DFT results

r2SCAN meta-GGA gives ScCu2InO4 (#12) (+2% biaxial strain parallel to (010)) a lattice parameter a of 11.89 angstrom, a cell parameter along the b axis of 3.212 angstrom, a c-axis lattice parameter of 5.791 angstrom, a crystal density of 5.340 g/cm3, a mean NN distance of 1.934 angstrom and a distance from indium to the closest atom in its first coordination shell of 2.184 angstrom.
DFT (PBEsol) predicts that Zr2CN (#166) has a mean density of states in a window of roughly ±0.2 eV centred on EF of 0.256 states/eV per atom and a mean Fermi speed of 8.052 10⁵ m/s.